Calculated properties

Ti on In's site in bixbyite In2O3 (space group Ia-3) (C2-symmetric In site, charge +1, no free-carrier scattering) was studied in PBEsol (partly with r²SCAN force constants) + T-matrix and Boltzmann transport (remark: the same calculation in r2SCAN missed its lab check on dopants that give free carriers; the defect's scattering is probably a little low), where its threshold defect concentration (lowering the lattice thermal conductivity at 300 K by 10%) equals 1.8e+20 cm⁻³.
Within rev-vdW-DF2, the band of the O-H stretch of hydrogen-bonded OH bonded to two Al (the 3rd highest in wavenumber of 3 such; one mode per cell) at the reacting site after the step O-H* + SiMe3Cl → O-SiMe3* + HCl on hydroxylated α-Al2O3(0001), with 15.3 bridging OH per nm² (1.4 nm² cell) (remark: the product may have lower forms) is found to have a mean length of the stretching bonds of 0.975 Å.